Computed values

With DFT (PBEsol), we obtain for anti-NiAs-type NbN(10-10) (film 5.2 angstroms in thickness) a work function of 3.6 eV. Experiment gives NbN (phase not stated) a work function of 3.92 eV.
Calculations on a (0001) film of Mg3Cd (about 10 Å thick, with Pd for the outermost Cd) with DFT (PBE) yield a work function of 3.9 eV.